We ran PBEsol on W$_{2}$IrPt [Pmm2, No. 25] and found that its wavenumber of the lowest-lying optical phonon at the Brillouin zone centre (negative if imaginary) is 105.2 cm^-1, its electron-phonon mass enhancement parameter λ is 0.282 and its mean free path of electrons at 300 K is 9.481 nm.
When La$_{3}$ScAs$_{4}$ [Pm$\bar{3}$m, No. 221] is calculated with PBEsol, the volume is 27 Å3/atom.